First-principles data

Crystal	Space group	Case	Theory	Remark	Result
single Sn adatom at a close-packed step of Ta(110)	-	-	RPBE	the same calculation in r2SCAN+rVV10 missed its lab check on barriers	upper-terrace surface diffusion activation energy, hop mechanism 0.210 eV; diffusion barrier for hopping along the lower step edge 0.330 eV; downhill hopping barrier across the step, from the upper edge 0.774 eV; ESB for a descending hop (descent transition state relative to terrace transition state) 0.488 eV; interlayer diffusion barrier by the exchange (push-out) mechanism, from the upper step edge 0.679 eV; Schwoebel barrier for exchange at the step edge (descent saddle less terrace saddle) 0.392 eV
N$_2$(ads) on CH$_2$CHCH$_2$-precovered Mo(110) with a CH$_2$CHCH$_2$ areal density of 2.7 × 10^14 cm⁻²	-	slab cell with a surface area of 1.12 nm²	r²SCAN+rVV10//rev-vdW-DF2	the same calculation in rev-vdW-DF2 missed its lab check on clean surfaces	adsorption energy E$_{ads}$ (negative = bound) -1.90 eV; E$_{ads}$ − E$_{ads}$(clean surface), positive if weaker -0.10 eV
W(110) (clean surface)	-	surface W atom (bonded to 10 W, and to N of the adsorbate; 0.1 Å above the adsorbate-free surface's top heavy atom; one of 2 alike) beside the adsorbed product of the step NMe2* → MeN=CH2* + H* (earlier: NMe2 is adsorbed alone), adsorbate coverage of 0.88 per nm²	r²SCAN ΔSCF on r²SCAN+rVV10 geometries	its lab check passed, but had no case like this; the product may have lower forms	W 4f7/2 core-level binding energy relative to E$_F$ (calibrated against one experimental peak) 31.28 eV; tungsten 4f7/2 core-electron binding energy shift (ΔCEBE) from the same level in the substrate -0.11 eV; initial-state component of the W 4f7/2 binding energy shift with respect to the substrate line 0.02 eV; screening component of the substrate-referenced tungsten 4f7/2 binding-energy shift -0.13 eV
wurtzite GaN	P63mc	Mn on Ga's site, charge +2, 2 unpaired electrons, no free-carrier scattering, averaged over directions	PBEsol (partly with r²SCAN force constants) + T-matrix and Boltzmann transport	the same calculation in r2SCAN missed its lab check on dopants that give free carriers; the defect's scattering is probably a little low; leaves out scattering by the defect's spin or reorientation; the change in the bonds probably reaches beyond the atoms calculated; from a small supercell, whose images affect the defect strongly	number density of defects degrading the 300 K lattice thermal conductivity by 10% 1.3e+19 cm^-3; number density of defects degrading the 300 K lattice thermal conductivity by 50% 2.9e+20 cm^-3
bulk solid CaO	Fm-3m	etch reaction CaO(s) + 2 HCl(g) + 2 pyridine(g) → CaCl2(py)2(g) + H2O(g) (py = pyridine)	r²SCAN+rVV10	-	overall energy of reaction per atom etched -1.45 eV
gas-phase ligand exchange Pt(CH3)3Cp + Al(CH3)3 → Pt(CH3)4 + Al(CH3)2Cp	-	-	ωB97X-D3(BJ)	-	entropy change of the reaction at 298 K and 1 bar 8.0 J/(mol K); ΔZPVE from reactants to products -2.6 kJ/mol
Bi interstitial in a-Ta$_{75}$Si$_{25}$	-	starting positions at the largest voids, after relaxation, mean over sites	PBEsol on r²SCAN geometries	not checked against measurements; a learned potential made the glass	solution energy relative to bulk Bi 2.65 eV
hexagonal La2O3	P-3m1	Al on La's site next to N on O's site, charge 0, spin 1/2, on the O site with 6 La at a mean 2.73 Å, about Cs symmetry, nucleus: La with 6 O at 2.38 to 2.75 Å and 1 N at 2.70 Å, 2.7 Å from the atom with the most spin, mean of 2 alike	hybrid DFT (HSE06)	this charge is never the stable one	atomic spin population (Voronoi partitioning) -0.002 electrons; integrated d spin density inside the atomic PAW sphere -0.003 electrons
otherwise clean germanium(001)-2×1, strained by +1.5% in-plane	-	reaction GeH3* → GeH2* + H* (decomposition of an adsorbed fragment; the group's H moves to a surface Ge atom that is two bonds from its site, and its Ge atom bonds to a surface Ge atom that is two bonds from its site) at the two atoms of one dimer (Ge-GeH3 and Ge-H), in-plane supercell area 2.64 nm²	rev-vdW-DF2//r²SCAN+rVV10	not checked against measurements	reaction energy to the product at the most stable site found -0.21 eV
amorphous gallium-zinc oxide (2:1 Ga:Zn)	-	O atom (neighbours Ga at 1.85 Å (which has 4 O), Ga at 1.87 Å (3 O), Zn at 2.15 Å (5 O); 3.6 Å from the defect) at an O vacancy holding one H (charge 0; as H on metal; the missing O was bonded to 2 Ga and 1 Zn; nearest metals Ga at 1.8 Å, Ga at 1.9 Å, Zn at 3.3 Å, Ga at 3.3 Å and Ga at 3.3 Å)	DFT (r2SCAN)	a learned potential made the glass; the structure isn't a minimum in HSE06; it may ionize in a larger cell; this form is never the stable one in HSE06	local s spin magnetization inside the PAW sphere 0.007 electrons; atomic p spin population (PAW sphere) 0.062 electrons
a shorted capacitor of polar (Pca21) HfO2 (001) between N-ended WN(0001) electrodes	-	8 cation planes thick, NiAs-type WN strained to fit the film, abrupt single-domain model, polarization counted from cubic fluorite	PBEsol with a finer k-mesh on r²SCAN+rVV10 geometries	the same calculation in r2SCAN+rVV10 missed its lab check; the electrode is strained by up to 6.7%; an electrode reconstructed; includes any change in the interface's bonding	change in the interfacial barrier E$_C$ − E$_F$ on ferroelectric switching (P away from minus toward the electrode) -2.95 eV
InP(110)-supported Mg_6 cluster (bare support)	-	putative global minimum, unreacted with the surface	HSE06+D3(BJ)//r²SCAN+rVV10	the same calculation in r2SCAN+rVV10 missed its lab check; a larger cell may hold a lower, longer shape; the flat form isn't level	average energy per atom needed to remove all atoms of the cluster from the surface to vacuum as free atoms 1.79 eV
Cl_O defect in a-Ga-Zn-O (Ga/Zn = 1/1)	-	O site originally coordinated by two Ga at 1.84 and 1.89 Å and one Zn at 1.91 Å	DFT (r2SCAN)	a learned potential made the glass; not checked against measurements; one site in one model; includes a lasting rearrangement of the glass	Fermi level, counted upwards from the conduction band minimum, at which the ion takes two electrons and parts into a neutral O vacancy and a distant ion (charge +1) 0.28 eV
monoclinic ZrO$_2$	P2$_1$/c	Zr-site Zn, charge -1, spin 1/2, about C1 symmetry, nucleus: O with 3 Zr at 2.15 to 2.24 Å and 1 Zn at 2.34 Å, 2.61 Å from the atom with the most spin	hybrid DFT (HSE06)	this charge is never the stable one	PAW-sphere p spin population of the atom 0.036 electrons
P at the Ru(0001)/N-terminated WC-type TaN(0001) coincidence interface	-	one solute atom per 1.01 nm², with TaN strained 2.2% and 2.2% to fit a 16:13 surface-cell match at 13.9° rotation	DFT (r2SCAN)	not checked against measurements; an idealized interface, with no sites tried inside the TaN	segregation energy at the most stable site, relative to a substitutional site in bulk Ru (negative = favorable segregation) -0.94 eV
supported Zn_6 cluster on bare β-phase Si$_3$N$_4$(0001)	-	without surface reaction	rev-vdW-DF2	the same calculation in r2SCAN+rVV10 missed its lab check; the surface is metastable, as it has a lower form; the flat form isn't level	relative energy of the upright or heaped isomer with respect to the flat-lying isomer 0.63 eV